Task: estimate the optB86b-vdW result for a 5-layer stack of WS2 in AbA CaC BcB CaC AbA stacking (sites lettered from the bottom, anions in capitals) (remark: not checked against measurements).
Answer: electrostatic potential offset of layer 2 relative to layer 1 (averaged over each layer's atoms, layers labelled from the bottom) 64.2 mV, electrostatic potential offset of layer 3 relative to layer 2 (averaged over each layer's atoms, layers labelled from the bottom) 57.2 mV, electrostatic potential offset of layer 4 relative to layer 3 (averaged over each layer's atoms, layers labelled from the bottom) -57.2 mV and electrostatic potential offset of layer 5 relative to layer 4 (averaged over each layer's atoms, layers labelled from the bottom) -64.2 mV

Task: estimate the LDA result for a 5-layer stack of MoS2 in AbA BcB CaC AbA CaC stacking (sites lettered from the bottom, anions in capitals) (remark: not checked against measurements).
Answer: electrostatic potential offset of layer 2 relative to layer 1 (averaged over each layer's atoms, layers labelled from the bottom) -68.8 mV, electrostatic potential offset of layer 3 relative to layer 2 (averaged over each layer's atoms, layers labelled from the bottom) -82.8 mV, electrostatic potential offset of layer 4 relative to layer 3 (averaged over each layer's atoms, layers labelled from the bottom) -79.9 mV and electrostatic potential offset of layer 5 relative to layer 4 (averaged over each layer's atoms, layers labelled from the bottom) 66.4 mV

Task: estimate the rev-vdW-DF2 with spin-orbit coupling result for an AbA BcB CaC AbA homostructure of 4 WSe2 monolayers (sites lettered from the bottom, anions in capitals) (remark: not checked against measurements).
Answer: electrostatic potential offset of layer 2 relative to layer 1 (averaged over each layer's atoms, layers labelled from the bottom) -42.5 mV, electrostatic potential offset of layer 3 relative to layer 2 (averaged over each layer's atoms, layers labelled from the bottom) -53.2 mV and electrostatic potential offset of layer 4 relative to layer 3 (averaged over each layer's atoms, layers labelled from the bottom) -61.5 mV

Q: What does rev-vdW-DF2 give for a 5-layer stack of BN in Ab Ba Cb Bc Cb stacking (sites lettered from the bottom, anions in capitals) (remark: not checked against measurements)?
A: The electrostatic potential offset of layer 2 relative to layer 1 (averaged over each layer's atoms, layers labelled from the bottom) is 24.3 mV, the electrostatic potential offset of layer 3 relative to layer 2 (averaged over each layer's atoms, layers labelled from the bottom) is -134.7 mV, the electrostatic potential offset of layer 4 relative to layer 3 (averaged over each layer's atoms, layers labelled from the bottom) is -3.5 mV and the electrostatic potential offset of layer 5 relative to layer 4 (averaged over each layer's atoms, layers labelled from the bottom) is -28.6 mV.